Calculated properties

When Fe on Ti's site in anatase TiO2 (I41/amd) (net spin 5 μB at charge -1 and 4 μB at charge -2) is calculated with r2SCAN (remark: one charge would lose its carrier to a band; depends on the cell's size; this method missed its lab check), the (−1/−2) charge transition level above the VBM is 2.72 eV and the (−1/−2) charge transition level below the CBM is -0.19 eV. We ran DD-r²SCAN on Sn on Si's site next to interstitial H in alpha-quartz SiO2 (P3221) (net spin 1 μB at charge 0 and 0 μB at charge -1) (remark: it has rearranged away from the named sites) and found that its (0/−1) charge transition level above the VBM is 6.21 eV and its (0/−1) charge transition level below the CBM is 4.37 eV. We ran r2SCAN on a substitutional Au dopant complexed with vanadium in an interstitial position in c-Si (lowest-energy configuration for each charge state) (remark: the spin is unsure) and found that its (0/−1) charge transition level above the VBM is 0.59 eV, its shift per unit pressure of the (0/-1) defect level measured from the valence band edge, ET − EV is -4 meV/GPa and its pressure coefficient of the energy separation from the (0/-1) level up to the CBM is -13 meV/GPa. When Zr on Al's site in Al4Sb3As (P-43m) (an ordered alloy) is calculated with DD-RSH-CAM (remark: spin-orbit coupling matters here, and is left out; less sure for a partly filled d or f shell; this method missed its lab check), the (+1/0) charge transition level above the VBM is 0.88 eV and the (+1/0) charge transition level below the CBM is 0.59 eV.